Relaxed structures from a DFT study of NbN (Fm-3m); in shear on (111) along [1-10]

They can include metastable forms, forms that only their symmetry keeps from distorting, and reference structures, such as a clean host or a free molecule. Many lattices were held, and may come from another functional.

The crystal (NbN), relaxed in r2SCAN with its shear strain held at 1.4% and its other strains free:
{"group": "P-1", "cell": {"a": 3.097, "b": 3.105, "c": 3.119, "alpha": 60.44, "beta": 60.73, "gamma": 60.4}, "sites": [["N", "1h", 0.5, 0.5, 0.5], ["Nb", "1a", 0, 0, 0]]}

The crystal (NbN), relaxed in r2SCAN with its shear strain held at 3.5% and its other strains free:
{"group": "P-1", "cell": {"a": 3.069, "b": 3.084, "c": 3.12, "alpha": 60.99, "beta": 61.82, "gamma": 60.94}, "sites": [["N", "1h", 0.5, 0.5, 0.5], ["Nb", "1a", 0, 0, 0]]}

The crystal (NbN), relaxed in r2SCAN with its shear strain held at 7% and its other strains free:
{"group": "P-1", "cell": {"a": 3.036, "b": 3.047, "c": 3.123, "alpha": 61.69, "beta": 63.72, "gamma": 61.76}, "sites": [["N", "1h", 0.5, 0.5, 0.5], ["Nb", "1a", 0, 0, 0]]}

The crystal (NbN), relaxed in r2SCAN with its shear strain held at 10.5% and its other strains free:
{"group": "P-1", "cell": {"a": 2.987, "b": 3.029, "c": 3.131, "alpha": 65.85, "beta": 62.29, "gamma": 62.47}, "sites": [["N", "1h", 0.5, 0.5, 0.5], ["Nb", "1a", 0, 0, 0]]}

The crystal (NbN), relaxed in r2SCAN with its shear strain held at 8.75% and its other strains free:
{"group": "P-1", "cell": {"a": 3.024, "b": 3.027, "c": 3.125, "alpha": 64.72, "beta": 61.98, "gamma": 62.14}, "sites": [["N", "1h", 0.5, 0.5, 0.5], ["Nb", "1a", 0, 0, 0]]}

The crystal (NbN), relaxed in r2SCAN with its shear strain held at 9.63% and its other strains free:
{"group": "P-1", "cell": {"a": 3.009, "b": 3.025, "c": 3.127, "alpha": 65.25, "beta": 62.12, "gamma": 62.32}, "sites": [["N", "1h", 0.5, 0.5, 0.5], ["Nb", "1a", 0, 0, 0]]}

The crystal (NbN), relaxed in PBEsol with its shear strain held at 1.4% and its other strains free:
{"group": "P-1", "cell": {"a": 3.076, "b": 3.083, "c": 3.097, "alpha": 60.45, "beta": 60.73, "gamma": 60.4}, "sites": [["N", "1h", 0.5, 0.5, 0.5], ["Nb", "1a", 0, 0, 0]]}

The crystal (NbN), relaxed in PBEsol with its shear strain held at 3.5% and its other strains free:
{"group": "P-1", "cell": {"a": 3.047, "b": 3.063, "c": 3.098, "alpha": 61.02, "beta": 61.82, "gamma": 60.96}, "sites": [["N", "1h", 0.5, 0.5, 0.5], ["Nb", "1a", 0, 0, 0]]}

The crystal (NbN), relaxed in PBEsol with its shear strain held at 7% and its other strains free:
{"group": "P-1", "cell": {"a": 3.012, "b": 3.028, "c": 3.099, "alpha": 61.76, "beta": 63.72, "gamma": 61.86}, "sites": [["N", "1h", 0.5, 0.5, 0.5], ["Nb", "1a", 0, 0, 0]]}

The crystal (NbN), relaxed in PBEsol with its shear strain held at 14% and its other strains free:
{"group": "P-1", "cell": {"a": 2.884, "b": 3.021, "c": 3.102, "alpha": 68.35, "beta": 63.15, "gamma": 63.69}, "sites": [["N", "1h", 0.5, 0.5, 0.5], ["Nb", "1a", 0, 0, 0]]}

The crystal (NbN), relaxed in PBEsol with its shear strain held at 8.75% and its other strains free:
{"group": "P-1", "cell": {"a": 3.0, "b": 3.007, "c": 3.1, "alpha": 62.07, "beta": 64.71, "gamma": 62.26}, "sites": [["N", "1h", 0.5, 0.5, 0.5], ["Nb", "1a", 0, 0, 0]]}

The crystal (NbN), relaxed in PBEsol with its shear strain held at 12.25% and its other strains free:
{"group": "P-1", "cell": {"a": 2.924, "b": 3.01, "c": 3.107, "alpha": 67.1, "beta": 62.81, "gamma": 63.13}, "sites": [["N", "1h", 0.5, 0.5, 0.5], ["Nb", "1a", 0, 0, 0]]}

The crystal (NbN), relaxed in PBEsol with its shear strain held at 11.37% and its other strains free:
{"group": "P-1", "cell": {"a": 2.959, "b": 2.996, "c": 3.108, "alpha": 66.33, "beta": 62.56, "gamma": 62.82}, "sites": [["N", "1h", 0.5, 0.5, 0.5], ["Nb", "1a", 0, 0, 0]]}

The crystal (NbN), relaxed in PBEsol with its shear strain held at 10.5% and its other strains free:
{"group": "P-1", "cell": {"a": 2.98, "b": 2.995, "c": 3.104, "alpha": 65.76, "beta": 62.38, "gamma": 62.65}, "sites": [["N", "1h", 0.5, 0.5, 0.5], ["Nb", "1a", 0, 0, 0]]}

The crystal (NbN), relaxed in RPBE with its shear strain held at 1.4% and its other strains free:
{"group": "P-1", "cell": {"a": 3.119, "b": 3.127, "c": 3.141, "alpha": 60.42, "beta": 60.72, "gamma": 60.39}, "sites": [["N", "1h", 0.5, 0.5, 0.5], ["Nb", "1a", 0, 0, 0]]}

The crystal (NbN), relaxed in RPBE with its shear strain held at 3.5% and its other strains free:
{"group": "P-1", "cell": {"a": 3.091, "b": 3.108, "c": 3.141, "alpha": 60.95, "beta": 61.8, "gamma": 60.92}, "sites": [["N", "1h", 0.5, 0.5, 0.5], ["Nb", "1a", 0, 0, 0]]}

The crystal (NbN), relaxed in RPBE with its shear strain held at 7% and its other strains free:
{"group": "P-1", "cell": {"a": 3.056, "b": 3.073, "c": 3.144, "alpha": 61.6, "beta": 63.67, "gamma": 61.77}, "sites": [["N", "1h", 0.5, 0.5, 0.5], ["Nb", "1a", 0, 0, 0]]}

The crystal (NbN), relaxed in RPBE with its shear strain held at 14% and its other strains free:
{"group": "P-1", "cell": {"a": 2.928, "b": 3.071, "c": 3.148, "alpha": 68.31, "beta": 62.9, "gamma": 63.5}, "sites": [["N", "1h", 0.5, 0.5, 0.5], ["Nb", "1a", 0, 0, 0]]}

The crystal (NbN), relaxed in RPBE with its shear strain held at 8.75% and its other strains free:
{"group": "P-1", "cell": {"a": 3.046, "b": 3.053, "c": 3.145, "alpha": 61.88, "beta": 64.66, "gamma": 62.16}, "sites": [["N", "1h", 0.5, 0.5, 0.5], ["Nb", "1a", 0, 0, 0]]}

The crystal (NbN), relaxed in RPBE with its shear strain held at 9.63% and its other strains free:
{"group": "P-1", "cell": {"a": 3.039, "b": 3.043, "c": 3.147, "alpha": 65.18, "beta": 62.03, "gamma": 62.34}, "sites": [["N", "1h", 0.5, 0.5, 0.5], ["Nb", "1a", 0, 0, 0]]}

The crystal (NbN), relaxed in RPBE with its shear strain held at 12.25% and its other strains free:
{"group": "P-1", "cell": {"a": 2.962, "b": 3.064, "c": 3.15, "alpha": 67.14, "beta": 62.6, "gamma": 63.01}, "sites": [["N", "1h", 0.5, 0.5, 0.5], ["Nb", "1a", 0, 0, 0]]}

The crystal (NbN), relaxed in RPBE with its shear strain held at 11.37% and its other strains free:
{"group": "P-1", "cell": {"a": 3.002, "b": 3.045, "c": 3.155, "alpha": 66.29, "beta": 62.34, "gamma": 62.67}, "sites": [["N", "1h", 0.5, 0.5, 0.5], ["Nb", "1a", 0, 0, 0]]}

The crystal (NbN), relaxed in RPBE with its shear strain held at 10.5% and its other strains free:
{"group": "P-1", "cell": {"a": 3.025, "b": 3.042, "c": 3.15, "alpha": 65.71, "beta": 62.17, "gamma": 62.52}, "sites": [["N", "1h", 0.5, 0.5, 0.5], ["Nb", "1a", 0, 0, 0]]}
